According to PBEsol on HSE06 geometries, a Se atom occupying an O lattice site in m-hafnia (charge -1, spin 1/2, on the O site with 3 Hf at a mean 2.08 Å, about C1 symmetry, nucleus: Hf with 7 O at 2.05 to 2.27 Å, 3.09 Å from the atom with the most spin) has a net spin on the atom (in its Voronoi cell) of 0.151 electrons.